Computed values

r²SCAN gives hexagonal Co2Al5 in P6_3/mmc a wavelength of the dip in reflectivity of 420 nm and a reflectance at the local minimum of the reflection spectrum of 45 %.
r²SCAN+rVV10 gives monoclinic BaAu2Bi2 in P2_1/m a wavelength of the dip in reflectivity of 570 nm and a reflectance at the local minimum of the reflection spectrum of 47 %.
r²SCAN predicts that cubic Sc4IrZn in F-43m has a wavelength of the dip in reflectivity of 400 nm and a reflectance at the local minimum of the reflection spectrum of 41 %.
r²SCAN gives SrIn6Sn4 in P-6m2 a wavelength of the dip in reflectivity of 580 nm and a reflectance at the local minimum of the reflection spectrum of 72 %.
r²SCAN gives tetragonal Cr2Al in I4/mmm a wavelength of the dip in reflectivity of 620 nm and a reflectance at the local minimum of the reflection spectrum of 50 %.
r²SCAN predicts that monoclinic CaPtInSn in C2/m has a wavelength of the dip in reflectivity of 530 nm and a reflectance at the local minimum of the reflection spectrum of 50 %.
r²SCAN+rVV10 gives tetragonal BaCuTe2Se4 in I-42m a wavelength of the dip in reflectivity of 410 nm and a reflectance at the local minimum of the reflection spectrum of 28 %.
r²SCAN gives Sr3Rh2Zn in R-3c a wavelength of the dip in reflectivity of 420 nm and a reflectance at the local minimum of the reflection spectrum of 41 %.
r²SCAN predicts that monoclinic Mg5In2Sn2 in C2/m has a wavelength of the dip in reflectivity of 730 nm and a reflectance at the local minimum of the reflection spectrum of 70 %.
r²SCAN predicts that BaCu2As2 in I4/mmm has a wavelength of the dip in reflectivity of 450 nm and a reflectance at the local minimum of the reflection spectrum of 29 %.
r²SCAN+rVV10 gives rhombohedral La8AsSe4S3 in R-3m a wavelength of the dip in reflectivity of 560 nm and a reflectance at the local minimum of the reflection spectrum of 11 %.
r²SCAN gives MnRu in Pm-3m a wavelength of the dip in reflectivity of 520 nm and a reflectance at the local minimum of the reflection spectrum of 52 %.
r²SCAN gives tetragonal CaCu2Al2 in I4/mmm a wavelength of the dip in reflectivity of 400 nm and a reflectance at the local minimum of the reflection spectrum of 39 %.
r²SCAN gives hexagonal ScZrIn in P6_3/mmc a wavelength of the dip in reflectivity of 400 nm and a reflectance at the local minimum of the reflection spectrum of 43 %.
r²SCAN predicts that CaLaPt in P4/mmm has a wavelength of the dip in reflectivity of 410 nm and a reflectance at the local minimum of the reflection spectrum of 27 %.
r²SCAN gives hexagonal SrRh2Ga3 in P6/mmm a wavelength of the dip in reflectivity of 620 nm and a reflectance at the local minimum of the reflection spectrum of 38 %.
r²SCAN predicts that AlCr2Se4 in Fd-3m has a wavelength of the dip in reflectivity of 480 nm and a reflectance at the local minimum of the reflection spectrum of 21 %.
r²SCAN predicts that cubic ErPd2Sn in Fm-3m has a wavelength of the dip in reflectivity of 430 nm and a reflectance at the local minimum of the reflection spectrum of 23 %.
r²SCAN predicts that orthorhombic Rb7Au5H2 in Immm has a wavelength of the dip in reflectivity of 600 nm and a reflectance at the local minimum of the reflection spectrum of 3 %.
r²SCAN gives tetragonal ordered BaMg2Ga1.5Al0.5 in P-4m2 a wavelength of the dip in reflectivity of 700 nm and a reflectance at the local minimum of the reflection spectrum of 42 %.
r²SCAN gives tetragonal Mg3Pd4Si in I4/mmm a wavelength of the dip in reflectivity of 460 nm and a reflectance at the local minimum of the reflection spectrum of 32 %.
r²SCAN predicts that orthorhombic Sr2RhPtIn4 in Amm2 has a wavelength of the dip in reflectivity of 570 nm and a reflectance at the local minimum of the reflection spectrum of 46 %.
r²SCAN gives tetragonal TiV4W3 in P4/mmm a wavelength of the dip in reflectivity of 400 nm and a reflectance at the local minimum of the reflection spectrum of 52 %.
r²SCAN gives Ba2Ag3In5 in P-4m2 a wavelength of the dip in reflectivity of 630 nm and a reflectance at the local minimum of the reflection spectrum of 57 %.